First-principles data

r2SCAN+rVV10 gives the reaction O-H* + Ru(PhEt)(Et-chd) → O-Ru(PhEt)(Et-chd·H)* (Ru(PhEt)(Et-chd) = (1-ethyl-1,4-cyclohexadiene)(ethylbenzene)ruthenium) at a full inhibitor layer of bis(dimethylamino)dimethylsilane (bound by SiMe2(NMe2)2 + H* → SiC4H12N* + C2H7N; 0.7 per nm²) on methyl-terminated amorphous SiO2 with residual OH (2.8 Si-CH3 and 1.4 OH per nm²), a model of SiOCH (simulation cell cross-section 1.45 nm²) (remark: one patch of a glass that a learned potential made; the slab may have a lower form) a Bader charge of the reacting O atom at the transition state of -1.58 e, a Bader charge of the reacting H atom at the transition state of 0.10 e, a Bader charge of the reacting Ru atom at the transition state of 0.84 e and a Bader charge of the reacting C atom at the transition state of -0.06 e.